## Ta4Si2Te5S3 (space group P1)
r²SCAN+rVV10 results
ΔHf: -0.6 eV/atom

## TiTlTe₂ (space group P3̄m1, no. 164)
r2SCAN results
bulk modulus K: 38 GPa

## Re₅WZr₃ (space group Cmcm, no. 63)
r2SCAN results
total magnetic moment per atom: 0.0 μB/atom

## Mg₅Zn₁₄AlO₂₁H₂₀F₁₉ (space group P1, no. 1)
r2SCAN results
r2SCAN electronic dielectric constant: 2.70

## BaLaH2OF (space group P4/nmm), K on Ba's site
r²SCAN+rVV10, against HSE06's band edges results
donor transition level below the conduction band minimum: 1.66 eV
acceptor level above the VBM: 1.79 eV
deepest defect level measured from the nearest band edge: 1.66 eV

## Ca4PrTb3Al4Te16 (space group P1)
the study of doping limits (r²SCAN+rVV10, against HSE06's band edges) results
n-type Fermi-level pinning position below the conduction band edge: 0.73 eV
lower of the n-type and p-type doping limits: 0.73 eV

## Bi₂PbO₄ (space group P2, no. 3)
HSE06 results
calculated smallest direct gap: 2.70 eV

## Pt₃Te₈ (101̄0) surface (space group R3̄, no. 148)
r²SCAN+rVV10 results
workfunction: 4.7 eV

## Cd₇Pt₃ (space group Imm2, no. 44)
r2SCAN results
ΔHf: -0.3 eV/atom

## Rb2CuZn2Ga2AlS8 (space group Cc)
HSE06 results
calculated smallest direct gap: 3.06 eV

## V₂Mg₄O₉ (space group P3̄c1, no. 165)
GW (G₀W₀@r²SCAN) results
calculated electronic band gap: 3.9 eV

## Sb₂P₆TeO₂₃ (space group R3̄, no. 148)
r²SCAN+rVV10 results
modulus of rigidity (G): 49 GPa
elastic modulus: 112 GPa

## TaNaO₂ (space group P6₃/mmc, no. 194)
r2SCAN results
calculated electronic band gap: 1.8 eV

## VAg₃O₄ (space group I4̄2m, no. 121)
r2SCAN results
remark: no self-trapped carrier was found
self-trapping energy of the electron polaron: 0.00 eV

## GeNb₂O₆ (space group Cc, no. 9)
r2SCAN results
ΔHf: -2.5 eV/atom

## Pd₉BaK₅Se₁₂ (0 0 1) surface (space group Fmm2, no. 42), slab: large
RPBE results
remark: relaxed again to a volume 12% larger than its try's
RPBE-calculated adsorption energy E_ads for OH: 1.32 eV

## Ti₂BN (101̄3) surface (space group P3̄m1, no. 164)
r2SCAN results
workfunction: 3.7 eV

## Al₃CuO₆ (space group R3, no. 146), v_O (q = 0) defect
r2SCAN results
change in net magnetic moment per vacancy: -2 Bohr magnetons

## chrysoberyl (Al₂BeO₄), Hᵢ defect
r2SCAN results
binding energy of a single interstitial H atom: -3.70 eV
relaxation volume of one H interstitial: 2.9 Å³
change in total cell magnetisation on addition of one hydrogen atom: 1 Bohr magnetons

## Ta₃La₂Rb₃O₁₂ (space group Ia3̄d, no. 230)
r2SCAN results
self-trapping energy of the electron polaron: 0.25 eV
self-trapped electron level depth: 1.70 eV
Ta-centered electron polaron level depth: 1.70 eV

## Ba2LuSi2O2S4F3 (space group P4/mmm)
HSE06 results
calculated smallest direct gap: 4.05 eV
calculated Eg^SOC: 4.01 eV

## Cu₃Cs₂O₄ (space group C2/m, no. 12)
r²SCAN+U+rVV10 results
ρ: 5.27 g/cm³
energy above the convex hull of competing phases: 44 meV per atom
electronic DOS g(EF): 0.11 per eV per atom

## TiLaSbO₆ (space group P2/m, no. 10)
r2SCAN results
calculated smallest direct gap: 3.14 eV

## Sr3Lu2Si3O12 (space group Ia-3d)
HSE06 results
calculated smallest direct gap: 5.20 eV
ρ: 5.67 g/cm³
energy above the convex hull of competing phases: 13 meV per atom